Within DFT (r2SCAN), Sb5Ga3As8 [Pmm2] is found to have a formation energy of 0.09 eV per atom.

B5Al3N4As4 [R3m] was studied in WC (remark: doubtful: it includes the strain energy of another functional's geometry), where its formation energy equals -0.34 eV per atom.

Within PET-OMat-S (machine-learned potential), Mg2HgZnSeTe3 [Amm2] is found to have a formation energy of -0.66 eV per atom.

Fe2MoGe [Ama2] was studied in mBEEF (remark: doubtful: it includes the strain energy of another functional's geometry), where its formation energy equals 0.02 eV per atom.

Cs3RbI4 [Im-3m] was studied in PET-MAD-S 1.6 (machine-learned potential), where its formation energy equals -1.89 eV per atom.

Within TM, Al3Co4Ta [I4/mmm] is found to have a formation energy of -0.54 eV per atom.

Zn3Mg2Se3Te2 [Cm] was studied in DFT-PBEsol, where its formation energy equals -0.73 eV per atom.

Within MACE-MPA-0 (machine-learned potential), Ti2GeN [P63/mmc] is found to have a formation energy of -1.27 eV per atom.

Within PET-OMat-S (machine-learned potential), Ru3Ti5 [P4/mmm] is found to have a formation energy of -0.58 eV per atom.

ZnHgSeTe [C2] (P1 ordering, 50% unlike pairs) was studied in DFT (r2SCAN), where its formation energy equals -0.43 eV per atom.

Within PET-OMat-S (machine-learned potential), In4Cr2Ca [I4/mmm] (remark: not the ground state) is found to have a formation energy of 0.07 eV per atom.

Within r2SCAN+rVV10, PtSrS2O [Cmcm] is found to have a formation energy of -1.23 eV per atom.

Within DFT (LDA), HgCs4P2 [R-3m] (remark: doubtful: it includes the strain energy of another functional's geometry) is found to have a formation energy of -0.41 eV per atom.

Within DFT (r2SCAN), AuCu2Ag5 [Amm2] is found to have a formation energy of 0.04 eV per atom.

fergusonite YNbO4 [C2/c] was studied in DFT-PBEsol, where its formation energy equals -3.30 eV per atom.

Within PET-MAD-S 1.6 (machine-learned potential), Ga2CuSc [Cmcm] is found to have a formation energy of -0.53 eV per atom.

Within r2SCAN+D3(BJ)-ATM, CuSc2Ge3 [P-6m2] is found to have a formation energy of -0.50 eV per atom.

Within DFT (r2SCAN), BaZrHf2O7 [C2] is found to have a formation energy of -3.64 eV per atom.

Within DFT-PBEsol, Rh6ScHf3Y2 [I4mm] is found to have a formation energy of -0.88 eV per atom.

Within MACE-MPA-0 (machine-learned potential), Ta2CrMo [P4/mmm] is found to have a formation energy of -0.09 eV per atom.

Experiment gives WN (δ, WC-type, P-6m2) a formation enthalpy of -24.5 kJ/mol (298 K). Within DFT (LDA), WN [F-43m] (remark: doubtful: it includes the strain energy of another functional's geometry) is found to have a formation energy of -0.13 eV per atom.

Pb2Na2KCl8 [P-1] was studied in SOGGA (remark: doubtful: it includes the strain energy of another functional's geometry), where its formation energy equals -1.32 eV per atom.

Within MACE-MPA-0 (machine-learned potential), MgPb5Se3Te3 [P3m1] is found to have a formation energy of -0.57 eV per atom.

As measured, NaHO (rhombic, Cmcm) has a formation enthalpy of -425 kJ/mol (298 K). Within rev-vdW-DF2, NaHO [P4/nmm] is found to have a formation energy of -1.40 eV per atom.